crystal & system & method & remark & result \\
\hline
non-crystalline In–Ga–Zn oxide with [In]:[Ga]:[Zn] = 3:2:1 & O atom (bonded to 3 In and 1 Ga; 2.95 Å from the defect) at an O vacancy holding one H (charge -1; as H on metal; the missing O was bonded to 2 In and 1 Ga; nearest metals Ga at 1.7 Å, In at 1.8 Å, In at 2.2 Å, Ga at 3.1 Å and Ga at 3.4 Å) & HSE06 on r²SCAN geometries & such values missed their lab check; a learned potential made the glass; it may ionize in a larger cell; metals trap two of the electrons, and in HSE06 such forms are almost never as stable as charge +1 & quadrupole coupling C_Q of ¹⁷O 3.72 MHz \\
amorphous indium gallium oxide with an atomic In:Ga ratio of 1:1 & O atom (bonded to 1 In and 2 Ga at 1.88 to 2.23 Å), pristine, quenched model 5 & r²SCAN & such values missed their lab check; a learned potential made the glass & quadrupole coupling C_Q of ¹⁷O 5.05 MHz; field-gradient asymmetry η 0.42 \\
amorphous indium gallium oxide with an atomic In:Ga ratio of 2:1 & O atom (bonded to 1 In and 2 Ga; to 2 In and 2 Ga without the defect; 2.68 Å from the defect) at an O vacancy holding one H (charge +1; as H on metal; the missing O was bonded to 2 In and 2 Ga; nearest metals Ga at 1.8 Å, In at 2.2 Å, Ga at 2.3 Å, In at 2.4 Å and Ga at 3.4 Å) & r²SCAN & such values missed their lab check; a learned potential made the glass; the structure isn't a minimum in HSE06 & quadrupole coupling C_Q of ¹⁷O 4.81 MHz; field-gradient asymmetry η 0.84 \\
amorphous indium gallium oxide with an atomic In:Ga ratio of 1:2 & O atom (bonded to 1 In and 2 Ga; 3.28 Å from the defect) at an O vacancy holding one H (charge -1; as H on metal; the missing O was bonded to 3 Ga; nearest metals Ga at 1.6 Å, Ga at 2.1 Å, Ga at 2.9 Å, In at 3.1 Å and In at 3.4 Å) & HSE06 on r²SCAN geometries & such values missed their lab check; a learned potential made the glass; metals trap two of the electrons, and in HSE06 such forms are almost never as stable as charge +1; includes a lasting rearrangement of the glass & quadrupole coupling C_Q of ¹⁷O 4.26 MHz \\
amorphous In-Ga-Zn oxide (In:Ga:Zn = 4:1:1) & O atom (bonded to 2 In, 1 Ga and 1 Zn; 3.57 Å from the defect) at an O vacancy (charge +2; the missing O was bonded to 2 In, 1 Ga and 1 Zn; nearest metals Zn at 2.2 Å, Ga at 2.3 Å, In at 2.5 Å, In at 2.5 Å and Ga at 3.2 Å) & LAK on r²SCAN geometries & such values missed their lab check; a learned potential made the glass; includes a lasting rearrangement of the glass & quadrupole coupling C_Q of ¹⁷O 2.77 MHz \\
amorphous indium zinc oxide with an atomic In:Zn ratio of 2:1 & O atom (bonded to 3 In; 3.77 Å from the defect) at an O vacancy (charge +2; the missing O was bonded to 3 In; nearest metals In at 1.9 Å, In at 2.2 Å, In at 2.5 Å, In at 3.0 Å and In at 3.2 Å) & r²SCAN & such values missed their lab check; a learned potential made the glass & quadrupole coupling C_Q of ¹⁷O 5.88 MHz; field-gradient asymmetry η 0.39 \\
In$_{2}$O$_{3}$ in the amorphous phase & O atom (bonded to 4 In at 2.19 Å), pristine, quenched model 7 & r²SCAN & such values missed their lab check; a learned potential made the glass & quadrupole coupling C_Q of ¹⁷O 2.25 MHz; field-gradient asymmetry η 0.40 \\
amorphous indium gallium oxide with an atomic In:Ga ratio of 3:1 & O atom (bonded to 2 In and 1 Ga; 2.62 Å from the defect) at interstitial H (charge -1; as a hydroxyl; nearest metals Ga at 2.3 Å, In at 2.4 Å, Ga at 2.6 Å, In at 2.6 Å and In at 3.4 Å) & HSE06 on r²SCAN geometries & such values missed their lab check; a learned potential made the glass; it may ionize in a larger cell; metals trap two of the electrons, and in HSE06 such forms are almost never as stable as charge +1 & quadrupole coupling C_Q of ¹⁷O 4.03 MHz \\